Computed values

Crystal  Case  Functional  Remark  Polar cation displacement in the armchair direction at s = 0.17 Å [Å]  Polar cation displacement in the armchair direction at s = 0.36 Å [Å]  Polar cation displacement in the armchair direction at s = 0.57 Å [Å]  Polar cation displacement in the armchair direction at s = 0.85 Å [Å]  Polar cation displacement in the armchair direction at s = 1.05 Å [Å]
single layer of SnS-type GeSe  at -1% biaxial strain, uniform polarization reversal at fixed lattice, s is the path length over all atoms  r2SCAN+rVV10  not checked against measurements  0.49  0.34  0.19  0.02  0.00